At the RPBE//r2SCAN+rVV10 level, the reaction Sn* + F* + Sn(acac)2(g) → Sn(acac)* + SnF(acac)(g) at a top Sn atom (originally bonded to 5 O and 1 F) on fluorine-terminated rutile SnO2(110) at 9.3 F nm⁻² (1.29 nm² surface cell) (remark: not checked against measurements; sensitive to the slab's thickness) shows a reaction energy of the ligand's uptake of 0.61 eV.
According to rev-vdW-DF2, Si at the P site of monolayer black phosphorus (free-standing) has a most stable charge with Fermi level in mid gap of 0.00 e.
At the HSE06 on r2SCAN geometries level, an H atom (of a hydroxyl; nearest O at 1.015 and 1.55 Å; its O has Zn at 1.94 Å (which has 4 O), Zn at 1.97 Å (4 O), Zn at 2.09 Å (4 O)) at interstitial H (charge +1; as a hydroxyl; nearest metals Zn at 2.4 Å, Zn at 2.5 Å, Zn at 2.5 Å, Zn at 2.5 Å and In at 2.6 Å) in amorphous In-Zn oxide (In:Zn = 1:3) (remark: such values missed their lab check, which had only other elements; a learned potential made the glass) shows a quadrupole coupling C_Q of ²H of 0.157 MHz and a field-gradient asymmetry η of 0.05.
At the LAK on r2SCAN geometries level, a Zn atom (bonded to 5 O; 2.54 Å from the defect) at interstitial H (charge -1; as a hydroxyl; nearest metals Ga at 2.3 Å, Ga at 2.3 Å, Zn at 2.4 Å, Zn at 2.5 Å and In at 3.2 Å) in a-InGaZnO4 cooled at a rate of 270 × 10¹² K/s (remark: such values missed their lab check; a learned potential made the glass; metals trap two of the electrons, and in HSE06 such forms are almost never as stable as charge +1; includes a lasting rearrangement of the glass; the sign means little, as η is near 1) shows a quadrupole coupling C_Q of ⁶⁷Zn of 30.7 MHz.
At the collision-limit rate theory on ωB97M-V//ωB97X-D3(BJ) level, the ligand-exchange pathway from NbBr5 + BH3 to NbHBr4 + BH2Br in the gas phase (remark: not checked against measurements; no saddle was found, and the real rate may be far lower) shows a log10 of an upper bound on the rate constant in cm³ molecule⁻¹ s⁻¹ (100 °C, high-pressure limit) of -9.2, a log10 of an upper bound on the rate constant in cm³ molecule⁻¹ s⁻¹ (200 °C, high-pressure limit) of -9.2, a log10 of an upper bound on the rate constant in cm³ molecule⁻¹ s⁻¹ (300 °C, high-pressure limit) of -9.1 and a log10 of an upper bound on the rate constant in cm³ molecule⁻¹ s⁻¹ (400 °C, high-pressure limit) of -9.1.
According to r2SCAN on r2SCAN+rVV10 geometries, the reaction Si-O + H2O → Si-OH + H-O of one molecule with one Si-O bond in MgSiO3 with an amorphous structure (attack at Si 4-fold coordinated by O, leaving O linked to 2 Si and 1 Mg at 112° and 112° to the reacting bond, one 1.71 Å bond chosen for low product energy) (remark: barely checked against measurements; a learned potential made the glass; other bonds change too; probably about 0.2 eV too low, to judge by coupled cluster on molecules; the search is unsure in glasses with a metal; counted from a lower form of the glass) has a transition-state energy (relative to the free gas and the empty glass) of 2.18 eV.
According to r2SCAN+rVV10, the reaction Si-H* + RuO4 → Si-(RuO4·H)* on Si-H/NH-terminated β-Si3N4(0001) (6.0 and 6.0 nm⁻², respectively) (1.50 nm² supercell) (remark: this method missed its lab check on barriers) has a transition-state energy (relative to the separated reactants) of -0.18 eV.
According to transition-state theory on optB88-vdW//r2SCAN+rVV10, the reaction Si(nBu)(OH)3 → C4H11O3Si* + H* (by O-H scission; Si(nBu)(OH)3 = butyltrihydroxysilane) on clean (111) surface of copper (at a gas pressure of 10 Pa, in a 0.88 nm² simulation cell) (remark: r2SCAN+rVV10 missed its lab check on sticking probabilities; assumes that the H is carried off; crowded by its periodic images) has a log10 of the net rate per site in s⁻¹, ignoring competing reactions (150 °C) of -0.4, a log10 of the net rate per site in s⁻¹, ignoring competing reactions (250 °C) of -0.6, a log10 of the net rate per site in s⁻¹, ignoring competing reactions (350 °C) of -0.8 and a log10 of the net rate per site in s⁻¹, ignoring competing reactions (450 °C) of -0.9.